r2SCAN+D3(BJ) run on elemental nitrogen (P-1), +1.5% uniaxial deformation along [010], cell otherwise fixed (remark: doubtful) finished: harmonic mean of the directional hole effective masses = 5.233 m0
HSE06 run on CsScCdCl6 (P312) (remark: doubtful) finished: harmonic mean of the directional hole effective masses = 8.104 m0